Crystal; Symmetry; System; Functional; Remark; Result
WMoS4; -; neutral Mo vacancy in a sheet, 24-atom cell; HSEsol; -; ionization potential 6.23 eV
CsNaHgTe2; I-4m2; -; SCAN; doubtful: it includes the strain energy of another functional's geometry; energy of formation -0.84 eV per atom
U2MoWB8; Amm2; -; DFT-LDA; doubtful; net moment 0.00 μB per atom
InGa2Te3; -; 2D sheet; GGA-PBEsol; -; ionization potential 5.04 eV
MgLaCuP2; P3m1; (11-20) surface, 6.2 Å film; GGA-PBEsol; -; calculated smallest direct gap 0.631 eV
Mo2SeTe3; C2/m; 2D sheet, number of layers: 2; r2SCAN meta-GGA; -; ionization potential 5.24 eV
Zr3NiCu2Al3; P31m; Cu_i⁰, 27-atom supercell; HISS; -; density of states within about 0.4 eV of the Fermi level 0.345 states/eV per atom
ScTaCr4; F-43m; V_Cr⁰, 24-atom supercell; optB86b-vdW; -; density of states within about 0.4 eV of the Fermi level 0.981 states/eV per atom
TaW6; R-3; (10-10) surface, 10.3 Å film; r2SCAN+D3(BJ); -; work function 4.57 eV
Sc2Sb; P4/nmm; (101) surface, 3.7 Å film; HISS+SOC; -; work function 2.23 eV
Fe3Pt; -; thin film exposing the (100) face, ~7 Å thick, outermost Fe replaced by Mo; GGA-PBEsol; -; net moment 0.77 μB per atom
palladium tetrafluoride (PdF4); Cmce; -; MS1; -; density of states within about 0.2 eV of the Fermi level 0.345 states/eV per atom
In3AsSb2; P1; Mg_In (next to 3 As, 2 In and 1 Sb), 1 out of 18; GGA-PBEsol; doubtful; substitution energy -0.61 eV
Sr2NbN3 (0 0 1); C2/c; 12.5 Å thin film; HSE06 hybrid DFT; -; ionization potential 4.57 eV
PtAu4Cu5 (1 0 1); P4/mmm; 11.0 Å thin film; SCAN+rVV10; -; work function 5.05 eV
AlGa7C6; Pm; -; HSE06 hybrid DFT; -; median energy of the optical transitions 5.873 eV